First-principles data

r²SCAN+rVV10 on rescaled r²SCAN geometries gives Cl bound to the C vacancy in WC (P-6m2, hexagonal) (Cl coordinated by 6 W and 8 C) (remark: not checked against measurements; the small cell strains the interstitial, raising its energy) an E_b of interstitial Cl to the vacancy (no ZPE, E_b > 0 for attraction) of 7.97 eV and a trapping energy of interstitial chlorine at the vacancy (positive if trapping is favourable, including r2SCAN zero-point energy) of 7.96 eV.
DFT-r2SCAN gives Cl bound to the Al vacancy in Ti2AlC (P63/mmc, hexagonal) (Cl coordinated by 6 Ti and 6 Al) (remark: not checked against measurements) an E_b of interstitial Cl to the vacancy (no ZPE, E_b > 0 for attraction) of 3.65 eV and an interstitial Cl–vacancy binding energy including zero-point energy (positive = attractive) of 3.67 eV.
r²SCAN+rVV10 on rescaled r²SCAN geometries gives Cl trapped at a vacancy of N in Ti2N (P42/mnm) (Cl next to 6 Ti) (remark: not checked against measurements; the lowest interstitial has a host atom off its site, which may take a high barrier to reach; in the undisturbed crystal it would dissolve less, bind to vacancies more strongly and perhaps move faster) an E_b of interstitial Cl to the vacancy (no ZPE, E_b > 0 for attraction) of 1.92 eV and a trapping energy of interstitial chlorine at the vacancy (positive if trapping is favourable, including r2SCAN zero-point energy) of 1.92 eV.
PBEsol on rescaled r²SCAN geometries gives Cl bound to the Ti vacancy in Ti2CN (I41/amd, tetragonal) (5 Ti, 4 C and 5 N around Cl, host C not on ideal lattice positions) (remark: not checked against measurements; the lowest interstitial has a host atom off its site, which may take a high barrier to reach; in the undisturbed crystal it would dissolve less, bind to vacancies much more strongly and perhaps move faster; the small cell strains the interstitial, raising its energy) an E_b of interstitial Cl to the vacancy (no ZPE, E_b > 0 for attraction) of 5.77 eV and a trapping energy of interstitial chlorine at the vacancy (positive if trapping is favourable, including r2SCAN zero-point energy) of 5.78 eV.
PBEsol on rescaled r²SCAN geometries predicts that Cl bound to the Ni vacancy in Ni2Al3 (P-3m1, trigonal) (Cl in 4-fold Al coordination) (remark: not checked against measurements; the lowest interstitial has a host atom off its site, which may take a high barrier to reach; in the undisturbed crystal it would dissolve less, bind to vacancies much more strongly and perhaps move faster) has an E_b of interstitial Cl to the vacancy (no ZPE, E_b > 0 for attraction) of 1.31 eV and a trapping energy of interstitial chlorine at the vacancy (positive if trapping is favourable, including r2SCAN zero-point energy) of 1.31 eV.
r²SCAN+rVV10 on rescaled r²SCAN geometries predicts that Cl bound to the N vacancy in TiAlN2 (I41/amd, tetragonal) (Cl with 3 Al + 3 Ti + 2 N neighbours) (remark: not checked against measurements; the small cell strains the interstitial, raising its energy) has an E_b of interstitial Cl to the vacancy (no ZPE, E_b > 0 for attraction) of 6.50 eV and a trapping energy of interstitial chlorine at the vacancy (positive if trapping is favourable, including r2SCAN zero-point energy) of 6.50 eV.
PBEsol on rescaled r²SCAN geometries predicts that Cl bound to the Zr vacancy in ZrB2 (P6/mmm, hexagonal) (Cl coordinated by 4 B and 2 Zr) (remark: not checked against measurements) has an E_b of interstitial Cl to the vacancy (no ZPE, E_b > 0 for attraction) of 7.56 eV and a trapping energy of interstitial chlorine at the vacancy (positive if trapping is favourable, including r2SCAN zero-point energy) of 7.60 eV.